Calculations on NaLaCl4 (space group C2/c) with r2SCAN+rVV10 yield a La quadrupolar coupling constant C$_{Q}$ (absolute value) of 24.1 MHz and a highest-frequency La NQR line of 5.15 MHz.